Calculations on a sodium atom occupying a gallium lattice site (NaGa) in wurtzite GaN (P63mc) (in the q = -2 charge state) with r2SCAN yield a Na off-site displacement Δr of 0.02 Å.